Calculated properties

Compound, Space group, Case, Method, Calculated band gap [eV]
SrZn, Pnma, "(001) surface, 15.5 Å film", r2SCAN+D3(BJ)-ATM, 0.00
La2CoRhO6(11-20), R-3, slab thickness = 5.6 Å, HISS, 2.42